DFT results

compound, symmetry, system, functional, remark, result
cubic Y6In2CO, No. 225, "neutral interstitial In, simulation box of 30 atoms", LDA, -, density of states N(E) averaged over approximately EF ± 0.4 eV 0.483 states/eV per atom
monoclinic titanium hafnium niobium carbide TiHf2NbC4, No. 10, "neutral interstitial H atom, simulation box of 32 atoms", PBEsol, -, density of states N(E) averaged over approximately EF ± 0.4 eV 0.258 states/eV per atom
orthorhombic zirconium tantalum nitride ZrTa2N4, No. 63, "neutral antisite Ta on the Zr sublattice, simulation box of 42 atoms", PBEsol, -, density of states N(E) averaged over approximately EF ± 0.4 eV 0.340 states/eV per atom
orthorhombic Ni-Al compound Ni5Al3, No. 65, "Cu-for-Al substitution (next to 4 Al and 8 Ni), 1 out of 12", HSE06, -, density of states N(E) averaged over approximately EF ± 0.4 eV 0.245 states/eV per atom
hexagonal hafnium tantalum boride HfTaB4, No. 191, "neutral antisite Hf on the Ta sublattice, simulation box of 54 atoms", HISS, -, density of states N(E) averaged over approximately EF ± 0.4 eV 0.178 states/eV per atom
hexagonal molybdenum gallium carbide Mo2Ga2C, No. 194, "Si-for-Ga substitution, 1 out of 16", SOGGA, -, density of states N(E) averaged over approximately EF ± 0.4 eV 0.418 states/eV per atom
trigonal ordered HfSe1.8Te0.2, No. 156, "Sb-for-Se substitution (site 1 of 9), 1 out of 27", rVV10, -, density of states N(E) averaged over approximately EF ± 0.4 eV 0.234 states/eV per atom
skutterudite RhP3, -, -, r2SCAN, -, density of states N(E) averaged over approximately EF ± 0.4 eV 0.122 states/eV per atom
tetragonal Zr-Cu-Zn compound Zr2Cu2Zn, No. 127, "neutral Zn vacancy, simulation box of 30 atoms", LDA, -, density of states N(E) averaged over approximately EF ± 0.4 eV 0.989 states/eV per atom
HfZrS3Te, P-3m1, -, r2SCAN, -, density of states N(E) averaged over approximately EF ± 0.4 eV 0.252 states/eV per atom
V6SiC3, P21/m, -, r2SCAN, -, density of states N(E) averaged over approximately EF ± 0.4 eV 0.579 states/eV per atom
orthorhombic ordered WGe0.75Si1.25, No. 38, -, SCAN+rVV10, -, density of states N(E) averaged over approximately EF ± 0.4 eV 0.142 states/eV per atom
FeAuSb4, P21/c, -, HSE06, -, density of states N(E) averaged over approximately EF ± 0.4 eV 0.286 states/eV per atom
monoclinic gold indium antimonide Au4InSb, No. 13, -, r2SCAN, -, density of states N(E) averaged over approximately EF ± 0.4 eV 0.347 states/eV per atom
orthorhombic barium silver oxide Ba2AgO3, No. 71, "Pb-for-Ag substitution, dopant: Pb, 20%", r²SCAN+rVV10, -, density of states N(E) averaged over approximately EF ± 0.4 eV 0.122 states/eV per atom
triclinic Sc5CNCl7, No. 2, dopants far apart, PBEsol, -, density of states N(E) averaged over approximately EF ± 0.4 eV 0.306 states/eV per atom; pair interaction energy (negative = attractive) -0.705 eV
monoclinic Bi2Sb2Ga2Te9, No. 12, -, rev-vdW-DF2, "doubtful: the average over energy may be far from the value at the Fermi level itself, and can even change the other way", density of states N(E) averaged over approximately EF ± 0.4 eV 0.328 states/eV per atom
trigonal tantalum chromium aluminum carbide TaCr3Al2C2, No. 156, "neutral interstitial O atom, simulation box of 32 atoms", optB88-vdW, "doubtful: the average over energy may be far from the value at the Fermi level itself, and can even change the other way", density of states N(E) averaged over approximately EF ± 0.4 eV 0.727 states/eV per atom
Sr2Au7Zn, P-4m2, "neutral Au vacancy (site 2 of 5), 30-atom cell", HSE12s, -, density of states N(E) averaged over approximately EF ± 0.4 eV 0.324 states/eV per atom
rhombohedral palladium indium sulfide Pd3In2S2, No. 166, "neutral interstitial O atom, simulation box of 28 atoms", PBEsol, -, density of states N(E) averaged over approximately EF ± 0.4 eV 0.399 states/eV per atom
MgNi2Al, Fm-3m, "neutral Ni-on-Al antisite, 32-atom cell", HSE06, -, density of states N(E) averaged over approximately EF ± 0.4 eV 0.434 states/eV per atom
cubic Mg-Ru-Ir-Sn compound MgRuIrSn, No. 216, "Sb-for-Sn substitution, dopant: Sb, 12.5%", r2SCAN, -, density of states N(E) averaged over approximately EF ± 0.4 eV 0.325 states/eV per atom
rhombohedral Mg-Ni-Cu compound Mg2NiCu3, No. 166, "neutral Mg vacancy, simulation box of 24 atoms", HSE03, -, density of states N(E) averaged over approximately EF ± 0.4 eV 0.318 states/eV per atom
trigonal Ti5NbCN5, No. 156, "neutral C vacancy, simulation box of 48 atoms", PBEsol, -, density of states N(E) averaged over approximately EF ± 0.4 eV 0.388 states/eV per atom
triclinic La6SnP2Se3, No. 2, "Cl-for-Se substitution (site 1 of 2), 1 out of 9", HISS, -, density of states N(E) averaged over approximately EF ± 0.4 eV 0.298 states/eV per atom
monoclinic hafnium zirconium nitride Hf2Zr2N3, No. 8, "C-for-N substitution (site 3 of 6), 1 out of 18", PBEsol, -, density of states N(E) averaged over approximately EF ± 0.4 eV 0.444 states/eV per atom
tetragonal platinum palladium indium germanide PtPd4InGe, No. 123, "Ag-for-Pt substitution, 1 out of 4", PBEsol, -, density of states N(E) averaged over approximately EF ± 0.4 eV 0.355 states/eV per atom
Hf4FePt, P4/mcc, -, vdW-DF2, -, density of states N(E) averaged over approximately EF ± 0.4 eV 1.057 states/eV per atom
tetragonal ordered ZrPdAgIn0.5Al0.5, No. 115, "Sn-for-In substitution, 1 out of 4", HSE06, -, density of states N(E) averaged over approximately EF ± 0.4 eV 0.286 states/eV per atom
rhombohedral Cr2Ti3CN4, No. 160, -, r2SCAN, -, density of states N(E) averaged over approximately EF ± 0.4 eV 0.307 states/eV per atom; spin polarisation near the Fermi level -3.17 %; highest spin magnetic moment among all atomic sites 2.444 μB
Rh, Fm-3m, "neutral He interstitial, 27-atom cell", r2SCAN, -, density of states N(E) averaged over approximately EF ± 0.4 eV 1.334 states/eV per atom
rhombohedral rhodium bismuth sulfide RhBiS2, No. 166, "neutral antisite Bi on the S sublattice, simulation box of 28 atoms", N12, doubtful, density of states N(E) averaged over approximately EF ± 0.4 eV 0.392 states/eV per atom